We ran PET-OMAD-S (machine-learned potential) on tetragonal titanium hydride ((001) biaxial strain, ε = -1.6%) and found that its lowest optical phonon at the zone centre (negative if imaginary) is 1177 cm⁻¹.
We ran LDA on ordered In0.5Ga0.5As (space group P3m1) and found that its formation energy is -0.22 eV/atom.
We ran r2SCAN on ZrTi2MoN4 (space group R3m) and found that its density of states within about 0.2 eV of the Fermi level is 0.447 states/eV per atom.
We ran HSE06@PBE on ordered Hf0.25Zr0.75O2 (space group Pmm2) (uniaxial strain ∥ [010]: -2.4%) and found that its calculated smallest direct gap is 6.235 eV.
When ordered Sc0.5Ga0.5N (space group R-3m) (in the ScInN2 lattice) is calculated with PBEsol (remark: without LO-TO splitting), the highest zone-center phonon is 527 cm-1.
We ran r2SCAN on KNa2PS4 (space group I-42m) and found that its volume is 25.0 Å³/atom.
When a free-standing 2D crystal of InTeI (uniaxial Δa/a0 = +3% at fixed transverse dimensions, with a the shortest lattice vector) is calculated with SevenNet-l3i5+D3(BJ) (machine-learned potential), the energy relative to the unstrained cell is 2.750 meV/atom and the uniaxial stress, positive in tension is 0.577 N/m.
We ran r2SCAN on MnP-type iridium monosilicide (space group Pnma) and found that its lowest optical phonon at the zone centre (negative if imaginary) is 86.64 cm⁻¹.
We ran PBE on TiGeSi (space group C2/c) (+1.5% uniaxial strain along [100]) and found that its longest distance from Si to its first shell of neighbours is 2.875 Å and its mean transverse strain is -0.222 %.
We ran PBEsol on CaZn2 (space group Imma) and found that its volume is 20.1 Å³/atom.
When Zr3Si3N8 (space group R3) ((0001) biaxial strain, ε = +1.2%) is calculated with PBEsol, the energy relative to the unstrained cell is 3.170 meV/atom and the mean in-plane stress, positive in tension is 3.543 GPa.
When ThFe2 (space group Fd-3m) (↑↓↑↓ spin stacking of (001) planes) is calculated with PBEsol, the density is 12.32 g/cm³ and the mean distance to the nearest neighbour is 2.650 Å.
When unstrained CdS (P63mc) is measured, the electronic permittivity is 5.3 and the refractive index is 2.32. When wurtzite cadmium sulfide (space group P6_3mc) ((0001) biaxial strain, ε = +0.75%) is calculated with PBEsol (remark: doubtful), the mean electronic relative permittivity is 6.440 and the long-wavelength refractive index (mean over directions) is 2.538.
We ran r2SCAN on a free-standing 2D crystal of ordered SnS0.5Se1.5 (remark: doubtful: the cells may differ in a second way, such as a distortion that only some of them made, so their differences needn't come from the stated change) and found that its ionization potential is 6.49 eV.
Experiment gives Ta2Al3 (phase not stated) a formation enthalpy of -94.6 kJ/mol (298 K, Knudsen effusion mass spectrometry). When Ta2Al3 (space group P4/m) is calculated with r2SCAN, the formation energy is -0.29 eV/atom.
When Au3Cu3Sn2 (space group Amm2) (+1.5% uniaxial strain along [100]) is calculated with PBEsol, the longest distance from Sn to its first shell of neighbours is 3.109 Å and the mean transverse strain is -0.748 %.
We ran PBEsol on ordered Si0.5Sn0.5 (space group R3m) and found that its electron effective mass is 0.12 m_e.
When LaYPt4Ga4 (space group P4mm) (pressurized to 4 GPa) is calculated with r2SCAN, the volume is 18.3 Å³/atom.
In the lab, Ta (Im-3m) shows a = 3.3 Å (bcc, 298 K) and a density of 16600 kg/m³ (at STP). We ran r2SCAN on Ta (space group Im-3m) and found that its lattice constant a is 3.311 Å, its density is 16.56 g/cm³ and its mean distance to the nearest neighbour is 2.867 Å.
When NaLi2F3 (space group I4/mmm) (+2% uniaxial strain along [001]) is calculated with PBE (remark: doubtful), the hole mass (harmonic mean over directions) is 2.381 m_e.
When β-germanium nitride (space group P6_3/m) (uniaxial strain ∥ [0001]: +3%) is calculated with MS2, the electron effective mass is 0.22 m_e.
Measurements on BN (hexagonal, P63/mmc) at ambient pressure find a band gap of 6.0 eV (direct). We ran HSE06@PBE on hexagonal boron nitride (pressurized to 2 GPa) and found that its calculated band gap is 4.50 eV.
We ran r²SCAN+D3(BJ) on Al2NP (space group P-6m2) and found that its volume is 16.3 Å³/atom.
We ran optB88-vdW on IrCo (space group Pm) ((010) biaxial strain, ε = -3%) and found that its magnetic moment is 0.69 μB/atom.